[r²SCAN+rVV10] clean Ir(111), band of the antisymmetric C-H stretch of CH3 bonded to Ir (2 modes per cell) at the reacting site before the step Me* + H* → CH4 (earlier: CH4 dissociates at a bond to H), cell area 1.0 nm²: mean length of the stretching bonds = 1.091 Å, Cartesian force constant between the bond's two atoms (along the bond) = 30.5 eV/Å²
[r²SCAN+rVV10] low-cristobalite SiO2(101) (single-silanol coverage: 4.9 nm⁻²), band of the Si-O stretch of O bonded to B and Si (mixed with the B-Cl stretch of Cl bonded to B; one mode per cell) at the reacting site after the step O-SiMe3* + BCl3 → O-BCl2* + SiMe3Cl (earlier: SiMe3(NMe2) binds at O-H and loses NMe2 as HNMe2), cell area 1.6 nm² (remark: the product may have lower forms): mean length of the stretching bonds = 1.640 Å, Cartesian force constant between the bond's two atoms (along the bond) = 20.8 eV/Å², share of the named motion in the band = 45 %
[r²SCAN+rVV10] OH-terminated amorphous InGaZnO4 (6.9 OH nm⁻²), band of the Si-H stretch of SiH2 bonded to two O (the lower in wavenumber of 2 such; one mode per cell) at the reacting site after the step O-H* + O-SiH3* → (O)2SiH2* + H2 (earlier: SiH3(NiPr2) binds at O-H and loses NiPr2 as HNiPr2), cell area 1.2 nm² (remark: one small patch, and a learned potential made the glass; the product may have lower forms): mean length of the stretching bonds = 1.499 Å, Cartesian force constant between the bond's two atoms (along the bond) = 14.5 eV/Å²
[rev-vdW-DF2] bare Cu(111), band of the symmetric Cu-C stretch of C bonded to three Cu and O (mixed with the motion of the slab's own bonds; skeletal bend at Cu bonded to C and 9 Cu; one mode per cell) at the reacting site after the step Mo(CO)6 → Mo(CO)5* + CO*, 0.9 nm² cell (remark: the product may have lower forms): mean length of the stretching bonds = 2.027 Å
[GGA-PBEsol] a-Si2N2O with NH2, OH and NH surface densities of 1.7, 3.4 and 3.4 nm⁻², band of the Si-N stretch of NH2 bonded to Si (2 modes per cell), cell area 1.2 nm² (remark: one small patch, and a learned potential made the glass): mean length of the stretching bonds = 1.714 Å
[r²SCAN+rVV10] Si(001)-2×1 with all other surface sites capped by H, band of the antisymmetric Ge-H stretch of GeH3 bonded to Si (mixed with the antisymmetric Ge-H stretch of GeH3 bonded to Ge; 2 modes per cell) at the reacting site after the step Ge2H6(g) → GeH3* + GeH3* (at the two atoms of one dimer (bare Si and bare Ge)), cell area 2.4 nm² (remark: the product may have lower forms): mean length of the stretching bonds = 1.530 Å, Cartesian force constant between the bond's two atoms (along the bond) = 15.6 eV/Å²
[rev-vdW-DF2] p(2×2) buckled-dimer reconstruction of clean Ge(100), band of the C-H stretch of CH3 bonded to N (the 2nd highest in wavenumber of 3 such; 2 modes per cell) at the reacting site after the step Hf(NMe2)4 → Hf(NMe2)3* + NMe2*, cell area 1.3 nm² (remark: the product may have lower forms): mean length of the stretching bonds = 1.114 Å
[GGA-PBEsol] GaAs(110), with one OH on each top Ga and one H on each top As, band of the Ga-O stretch of OH bonded to Ga (5 modes per cell) at the reacting site before the step O-H* + MoO2Cl2 → O-MoO2Cl* + HCl, 1.4 nm² cell: mean length of the stretching bonds = 1.819 Å
[rev-vdW-DF2] bare Mo(110), band of the symmetric Mo-N stretch of N bonded to C and three Mo (mixed with the motion of the slab's own bonds; one mode per cell) at the reacting site after the step NMe2* → NMe* + CH3* (earlier: NMe2 is adsorbed alone), 1.1 nm² cell (remark: the product may have lower forms): mean length of the stretching bonds = 2.107 Å
[rev-vdW-DF2] (NH2 + H)/AlN(10-10) at full coverage (one NH2 atop each surface Al, one H atop each surface N), band of the Al-N stretch of NH2 bonded to Al (2 modes per cell) at the reacting site before the step N-H* + SiMe3(NMe2) → N-SiMe3* + HNMe2, cell area 0.9 nm²: mean length of the stretching bonds = 1.844 Å
[rev-vdW-DF2] bare La2O3(0001) in its hexagonal phase, band of the Hf-O stretch of O bonded to Hf and three La (mixed with the La-O stretch of O bonded to Hf and three La; Hf-O stretch of O bonded to Hf and two La; one mode per cell) at the reacting site after the step HfCl4 → HfCl3* + Cl*, cell area 1.2 nm² (remark: other bonds also changed, which the equation doesn't show; the product may have lower forms): mean length of the stretching bonds = 2.012 Å
[HSE06-D3(BJ)] β-Si3N4(0001) surface terminated with 6.0 NH2 and 6.0 NH per nm², band of the Si-N stretch of NH2 bonded to Si (mixed with the motion of the slab's own bonds; 2 modes per cell) at the reacting site after the step N-H* + RuCp2 → N-Ru(C5H5)* + CpH, cell area 1.5 nm² (remark: the product may have lower forms): mean length of the stretching bonds = 1.709 Å
[GGA-PBEsol] clean W(110), band of the antisymmetric W-C stretch of C bonded to O, Ru and three W (one mode per cell) at the reacting site after the step Ru(dmbd)(CO)3 → Ru(dmbd)(CO)2* + CO* (dmbd = 2,3-dimethylbutadiene), cell area 1.1 nm² (remark: the product may have lower forms): mean length of the stretching bonds = 2.142 Å
[GGA-PBEsol] hydroxylated wurtzite ZnO(10-10) surface with 3.0 terminal OH, 3.0 bridging OH and 3.0 adsorbed H2O per nm², band of the Zn-O stretch of OH2 bonded to Zn (mixed with the antisymmetric Zn-O stretch of OH bonded to three Zn; 4 modes per cell), cell area 1.3 nm²: mean length of the stretching bonds = 2.009 Å
[rev-vdW-DF2] Cu2O(111) (bare), band of the Cu-O stretch of O bonded to three Cu and Hf (mixed with the symmetric Hf-O stretch of O bonded to three Cu and Hf; the higher in wavenumber of 2 such; one mode per cell) at the reacting site after the step HfCl4 → HfCl3* + Cl*, cell area 1.2 nm² (remark: another termination may be more stable; the product may have lower forms): mean length of the stretching bonds = 1.917 Å
[r²SCAN+rVV10] Ru(0001), with a quarter layer of O in hcp hollows (2×2), band of the C-H stretch of CH3 bonded to C (the lower in wavenumber of 2 such; one mode per cell) at the reacting site after the step ZnEt2 → ZnEt* + Et*, 1.0 nm² cell (remark: the product may have lower forms): mean length of the stretching bonds = 1.128 Å, Cartesian force constant between the bond's two atoms (along the bond) = 21.2 eV/Å²